Computed values

GaAs (gallium arsenide) (space group F-43m), substitutional Mg on the Ga site at the Ga-core 90° Shockley partial, Burgers vector 1/6⟨112⟩, line along ⟨110⟩, glide plane (111), core structure: glide set, with the double-period reconstruction, one defect per 16.0 Å of line by r2SCAN (remark: this method missed its lab check in Si; includes the potential of a charged line, which depends on the cell) -> Eb to the dislocation (Eb > 0 attractive), EF − E_VBM = 0.21 eV 0.77 eV, Eb to the dislocation (Eb > 0 attractive), EF − E_VBM = 0.82 eV 0.23 eV
Rh (rhodium metal) (space group Fm-3m), substitutional Si (Rh site) at the 1/2⟨110⟩ dislocation of 60° character, b = 1/2⟨110⟩, ξ ∥ ⟨110⟩, (111) glide plane, defect repeated periodically every 8.0 Å along the line by r2SCAN on PBEsol geometries (remark: this method missed its lab check in other metals) -> defect–dislocation interaction energy, with attraction counted as positive 0.58 eV
Mo (molybdenum) (space group Im-3m), manganese replacing molybdenum at the pure edge (1/2)⟨111⟩ dislocation, b = 1/2⟨111⟩, ξ ∥ ⟨112⟩, (110) glide plane, defect repeated periodically every 7.7 Å along the line by r2SCAN on PBEsol geometries (remark: this method missed its lab check in other metals; relaxed with another moment than this method's) -> defect–dislocation interaction energy, with attraction counted as positive 0.62 eV
Al (aluminum) (space group Fm-3m), vanadium replacing aluminum at the pure edge (1/2)⟨110⟩ dislocation, b = 1/2⟨110⟩, ξ ∥ ⟨112⟩, (111) glide plane, defect repeated periodically every 9.8 Å along the line by r2SCAN on PBEsol geometries (remark: this method missed its lab check; only the best place tried, as it's hardly bound or is repelled) -> defect–dislocation interaction energy, with attraction counted as positive -0.01 eV
Si (space group Fd-3m), Te on Si's site at the 30° Shockley partial, Burgers vector 1/6⟨112⟩, line along ⟨110⟩, glide plane (111), core structure: glide set, with its core atoms paired along the line, one defect per 15.4 Å of line by HSE06 on r2SCAN geometries (remark: the same calculation in r2SCAN missed its lab check) -> Eb to the dislocation (Eb > 0 attractive), EF − E_VBM = 0.16 eV 0.27 eV, Eb to the dislocation (Eb > 0 attractive), EF − E_VBM = 1.11 eV 1.01 eV
Cu (copper) (space group Fm-3m), interstitial boron atom at the 1/2⟨110⟩ edge dislocation, b = 1/2⟨110⟩, ξ ∥ ⟨112⟩, (111) glide plane, defect repeated periodically every 8.7 Å along the line by PBEsol (remark: the same calculation in r2SCAN missed its lab check) -> defect–dislocation interaction energy, with attraction counted as positive 0.62 eV
GaN (space group P63mc), B on Ga's site at the perfect basal screw dislocation, Burgers vector 1/3⟨11-20⟩, line along ⟨11-20⟩, core structure: shuffle set, in the middle of a six-membered ring, one defect per 12.7 Å of line by dielectric-dependent r2SCAN hybrid on r2SCAN geometries (remark: the same calculation in r2SCAN missed its lab check in Si) -> defect–dislocation binding energy for q = 0, positive for attraction 1.62 eV
W (space group Im-3m), Cu on W's site at the 1/2⟨111⟩ edge dislocation, Burgers vector 1/2⟨111⟩, line along ⟨112⟩, glide plane (110), one defect per 7.7 Å of line by r2SCAN on PBEsol geometries (remark: this method missed its lab check) -> defect–dislocation interaction energy, with attraction counted as positive 1.62 eV
AlN (aluminum nitride) (space group P63mc), V_N at the a-type TED, Burgers vector 1/3⟨11-20⟩, line along [0001], glide plane (1-100), core structure: 4 ring, one defect per 10.0 Å of line by HSE06 on r2SCAN geometries (remark: the same calculation in r2SCAN missed its lab check in Si; may include the metastable core's own relaxation) -> defect–dislocation binding energy for q = +1, positive for attraction 2.35 eV, defect–dislocation binding energy for q = +3, positive for attraction 4.14 eV, defect–dislocation binding energy for q = +2, positive for attraction 3.66 eV, defect–dislocation binding energy for q = 0, positive for attraction 3.47 eV, defect–dislocation binding energy for q = -1, positive for attraction 4.83 eV
SiC (silicon carbide) (space group P63mc), Si-site B at the Si-core 30° partial (Shockley type, basal plane), 4H polytype, Burgers vector 1/3⟨1-100⟩, line along ⟨11-20⟩, glide plane (0001), core structure: glide set, with its core atoms paired along the line, one defect per 12.3 Å of line by r2SCAN (remark: this method missed its lab check in Si) -> segregation energy from the bulk (charge state -1) to the dislocation core (charge state +1), Fermi level at mid-gap, sign chosen so that positive means attraction 1.05 eV, defect–dislocation binding energy for q = 0, positive for attraction 2.12 eV, defect–dislocation binding energy for q = -1, positive for attraction 0.72 eV
Ti (titanium) (space group P63/mmc), interstitial fluorine at the prism-plane ⟨a⟩-type edge dislocation, slip vector 1/3⟨11-20⟩, slip plane (1-100), dislocation line parallel to [0001], linear defect density 1 per 9.2 Å by RPBE on PBEsol geometries (remark: the same calculation in r2SCAN missed its lab check in other metals) -> defect–dislocation interaction energy, with attraction counted as positive 0.29 eV
C (carbon) (space group Fd-3m), substitutional O on the C site at the 90° Shockley partial dislocation, Burgers vector 1/6⟨112⟩, line along ⟨110⟩, glide plane (111), core structure: glide set, with the double-period reconstruction, one defect per 10.1 Å of line by dielectric-dependent r2SCAN hybrid on r2SCAN geometries (remark: the same calculation in r2SCAN missed its lab check in Si) -> defect–dislocation binding energy for q = 0, positive for attraction 3.13 eV
Ir (space group Fm-3m), Ge on Ir's site at the 1/2⟨110⟩ edge dislocation, Burgers vector 1/2⟨110⟩, line along ⟨112⟩, glide plane (111), one defect per 9.4 Å of line by r2SCAN on PBEsol geometries (remark: this method missed its lab check in other metals) -> defect–dislocation interaction energy, with attraction counted as positive 1.02 eV
Ge (germanium) (space group Fd-3m), Sb dopant at an Ge lattice site, 1/2⟨110⟩{001} Lomer edge dislocation,, Burgers vector 1/2⟨110⟩, line along ⟨110⟩, glide plane (001), core structure: 5/7 ring, one defect per 16.1 Å of line by r2SCAN (remark: this method missed its lab check in Si; the clean dislocation would itself be charged; the crystal between the cell's cores is strongly sheared) -> defect–dislocation binding energy for q = +1, positive for attraction 0.41 eV
Ru (space group P63/mmc), Ga on Ru's site at the basal ⟨a⟩ edge dislocation, Burgers vector 1/3⟨11-20⟩, line along ⟨1-100⟩, glide plane (0001), one defect per 9.3 Å of line by r2SCAN on PBEsol geometries (remark: this method missed its lab check in other metals) -> defect–dislocation interaction energy, with attraction counted as positive 1.31 eV
InP (indium phosphide) (space group F-43m), Ga_P at the perfect screw dislocation, Burgers vector 1/2⟨110⟩, line along ⟨110⟩, core structure: glide set, reconstructed with a double period, one defect per 16.7 Å of line by HSE06 on r2SCAN geometries (remark: the same calculation in r2SCAN missed its lab check in Si) -> defect–dislocation binding energy for q = 0, positive for attraction 1.88 eV, defect–dislocation binding energy for q = -1, positive for attraction 1.49 eV
Ta (tantalum) (space group Im-3m), W_Ta at the 1/2⟨111⟩ screw dislocation, b = 1/2⟨111⟩, line direction ⟨111⟩, defect spacing of 8.5 Å along the line by r2SCAN on PBEsol geometries (remark: this method missed its lab check; only the best place tried, as it's hardly bound or is repelled) -> defect–dislocation interaction energy, with attraction counted as positive -0.01 eV
Co (cobalt) (space group P63/mmc), Os_Co at a basal <a>-type edge dislocation, 1/3⟨11-20⟩(0001) slip system, line direction ξ = ⟨1-100⟩, 1 defect per 8.7 Å of line length by r2SCAN on RPBE geometries (remark: this method missed its lab check in other metals; this method wrongly puts fcc cobalt below hcp) -> defect–dislocation interaction energy, with attraction counted as positive 0.12 eV